First-principles data

| formula | space group | case | method | remark | isotropic ⁶⁷Zn hyperfine coupling a [MHz] | axial ⁶⁷Zn hyperfine coupling b (A∥ = a + 2b) [MHz] |
|---|---|---|---|---|---|---|
| ZnO | - | vacancy-Cu pair (VZn–CuZn), charge -1, spin 1, about Cs symmetry, nucleus: Zn with 4 O at 1.96 to 2.01 Å, 3.28 Å from the atom with the most spin, mean of 2 alike | r2SCAN on HSE06 geometries | the isotropic part lacks core polarization | -2.85 | -0.35 |
| InGaZnO4 | P2/m | In vacancy (VIn), Ga and Zn ordered in rows, charge -1, spin 1, on the In site with 6 O at a mean 2.19 Å, about C2h symmetry, nucleus: Zn with 5 O at 1.96 to 2.21 Å, 2.02 Å from the atom with the most spin, mean of 2 alike | DD-PBE0 on HSE06 geometries | this charge is never the stable one; the isotropic part lacks core polarization | -8.59 | 0.96 |